DFT results

- TiVIr6 [No. 187], under an applied pressure of 10 GPa: LDA density of states within about 0.2 eV of the Fermi energy 0.604 states/eV per atom
- CoNi3Sn2 [No. 164], -3.6% biaxial strain in (0001), no Poisson relaxation: HSE06 density of states within about 0.2 eV of the Fermi energy 0.412 states/eV per atom, strain energy E_s 54.48 meV per atom, ⟨σ_∥⟩ (tension positive) -19.80 GPa
- BaNiO3 [Pm-3m]: HSE12s density of states within about 0.2 eV of the Fermi energy 0.133 states/eV per atom, maximum spin magnetic moment on a single atom 1.475 μ_B
- Na5CuN2 [No. 139], -0.5% [001] uniaxial strain: revTPSS density of states within about 0.2 eV of the Fermi energy 0.428 states/eV per atom